{"compound": "EuHg3", "system": "(0001) film, about 8 Å thick, with Y for the outermost Eu", "method": "GGA-PBEsol", "remark": "doubtful", "average DOS within approximately ±0.2 eV of the Fermi level [states/eV per atom]": 1.218}
{"compound": "molybdenum aluminum sulfide Mo4AlS8", "space_group": "No. 119", "system": "(001) face, film thickness 4.8 Å", "method": "GGA-PBEsol", "average DOS within approximately ±0.2 eV of the Fermi level [states/eV per atom]": 0.380, "highest spin moment of any atom [μ_B]": 0.000}
{"compound": "ordered Ba0.8Sr0.2Zn", "space_group": "No. 123", "system": "(101) face, film thickness 11.6 Å", "method": "GGA-PBEsol", "remark": "doubtful", "average DOS within approximately ±0.2 eV of the Fermi level [states/eV per atom]": 0.851}
{"compound": "La3Ni2Ge2", "space_group": "Immm", "system": "(100) surface, 4.3 Å film", "method": "GGA-PBEsol", "average DOS within approximately ±0.2 eV of the Fermi level [states/eV per atom]": 1.150}
{"compound": "SrZn2Sn2", "space_group": "P21/m", "system": "(100) surface, 9.4 Å film", "method": "GGA-PBEsol", "remark": "doubtful", "average DOS within approximately ±0.2 eV of the Fermi level [states/eV per atom]": 0.260}
{"compound": "intermetallic Co3Pd", "space_group": "No. 221", "method": "PBEsol+SOC", "average DOS within approximately ±0.2 eV of the Fermi level [states/eV per atom]": 1.136, "highest spin moment of any atom [μ_B]": 1.777, "maximum absolute local orbital moment [μ_B]": 0.089}
{"compound": "yttrium iridium platinum silicide YIrPtSi2", "space_group": "No. 129", "system": "(100) face, film thickness 6.1 Å", "method": "GGA-PBEsol", "average DOS within approximately ±0.2 eV of the Fermi level [states/eV per atom]": 0.832}
{"compound": "chromium silicide Cr3Si4", "space_group": "No. 139", "system": "(110) face, film thickness 10.7 Å", "method": "r²SCAN", "average DOS within approximately ±0.2 eV of the Fermi level [states/eV per atom]": 0.464}
{"compound": "zirconium tantalum tungsten carbide ZrTaW2C4", "space_group": "No. 11", "system": "(100) face, film thickness 11.9 Å", "method": "r²SCAN", "average DOS within approximately ±0.2 eV of the Fermi level [states/eV per atom]": 0.423}
{"compound": "intermetallic VMo4", "space_group": "No. 12", "system": "(001) face, film thickness 8.0 Å", "method": "GGA-PBEsol", "average DOS within approximately ±0.2 eV of the Fermi level [states/eV per atom]": 0.831}
{"compound": "intermetallic Ba5Sr4Mg", "space_group": "No. 123", "system": "(110) face, film thickness 9.2 Å", "method": "GGA-PBEsol", "remark": "doubtful", "average DOS within approximately ±0.2 eV of the Fermi level [states/eV per atom]": 1.541}
{"compound": "vanadium silver sulfide V4AgS8", "space_group": "No. 119", "system": "(001) face, film thickness 14.4 Å", "method": "r²SCAN", "average DOS within approximately ±0.2 eV of the Fermi level [states/eV per atom]": 0.348, "spin polarization near EF [%]": 70.90, "highest spin moment of any atom [μ_B]": 1.593}
{"compound": "intermetallic MoPd5", "space_group": "No. 189", "system": "(10-10) face, film thickness 12.4 Å", "method": "N12", "average DOS within approximately ±0.2 eV of the Fermi level [states/eV per atom]": 1.020}
{"compound": "intermetallic TiAgZnIn", "space_group": "No. 99", "system": "(110) face, film thickness 4.2 Å", "method": "r2SCAN+SOC", "average DOS within approximately ±0.2 eV of the Fermi level [states/eV per atom]": 0.939}
{"compound": "calcium yttrium zirconium nitride Ca3YZr2N6", "space_group": "No. 12", "system": "(010) face, film thickness 5.0 Å", "method": "r2SCAN+D3(BJ)", "average DOS within approximately ±0.2 eV of the Fermi level [states/eV per atom]": 0.573}
{"compound": "intermetallic Mg3HfNi4", "space_group": "No. 123", "method": "HISS", "average DOS within approximately ±0.2 eV of the Fermi level [states/eV per atom]": 0.483}
{"compound": "iron tungsten silicide Fe5WSi4", "system": "thin film exposing the (110) face, thickness ≈ 8 Å, indices referred to the ordered cell, Os substituted for the outermost Fe", "method": "HSE", "average DOS within approximately ±0.2 eV of the Fermi level [states/eV per atom]": 0.296}
{"compound": "scandium sulfide Sc3S2", "space_group": "No. 167", "method": "GGA-PBEsol", "average DOS within approximately ±0.2 eV of the Fermi level [states/eV per atom]": 0.772, "isotropic shear modulus μ (Hill approximation) [GPa]": 36.00, "isotropic Young's modulus in the Voigt–Reuss–Hill (VRH) scheme [GPa]": 95.79, "elastic modulus C11 [GPa]": 142.5, "elastic modulus C12 [GPa]": 70.00, "elastic modulus C13 [GPa]": 68.18}
{"compound": "RhNi4Al5", "space_group": "P4/mmm", "system": "(110) surface, 8.2 Å film", "method": "HSE", "average DOS within approximately ±0.2 eV of the Fermi level [states/eV per atom]": 0.341}
{"compound": "intermetallic BaIrIn2", "space_group": "No. 63", "method": "HSEsol+SOC", "average DOS within approximately ±0.2 eV of the Fermi level [states/eV per atom]": 0.444}
{"compound": "ordered Hf0.5Ti0.5As0.5P0.5", "space_group": "No. 164", "system": "(11-20) face, film thickness 3.6 Å", "method": "r²SCAN", "remark": "doubtful", "average DOS within approximately ±0.2 eV of the Fermi level [states/eV per atom]": 0.525}
{"compound": "intermetallic RhAg3Zn4", "space_group": "No. 123", "system": "(110) face, film thickness 4.3 Å", "method": "GGA-PBEsol", "remark": "doubtful", "average DOS within approximately ±0.2 eV of the Fermi level [states/eV per atom]": 0.355}
{"compound": "intermetallic Ba3MgAg2", "space_group": "No. 123", "system": "(110) face, film thickness 11.4 Å", "method": "GGA-PBEsol", "average DOS within approximately ±0.2 eV of the Fermi level [states/eV per atom]": 1.110}
{"compound": "CoPt2Pd", "space_group": "R-3m", "system": "(11-20) surface, 4.1 Å film", "method": "HSE", "average DOS within approximately ±0.2 eV of the Fermi level [states/eV per atom]": 0.331, "spin polarization near EF [%]": -17.57, "highest spin moment of any atom [μ_B]": 2.464}